Calculations on the gas-phase protolysis SiCl3F + HF → SiCl2F2 + HCl with ωB97M-V//ωB97X-D3(BJ) yield an Eckart κ(T) for the highest transition state at T = 100 °C of 1.1, an Eckart κ(T) for the highest transition state at T = 200 °C of 1, an Eckart κ(T) for the highest transition state at T = 300 °C of 1 and an Eckart κ(T) for the highest transition state at T = 400 °C of 1. Calculations on the gas-phase protolysis Si(CH3)3(N(CH3)2) + CH3C(O)OH → Si(CH3)3(OC(CH3)(O)) + HN(CH3)2 with ωB97M-V//ωB97X-D3(BJ) yield an Eckart κ(T) for the highest transition state at T = 100 °C of 1, an Eckart κ(T) for the highest transition state at T = 200 °C of 1, an Eckart κ(T) for the highest transition state at T = 300 °C of 1 and an Eckart κ(T) for the highest transition state at T = 400 °C of 1.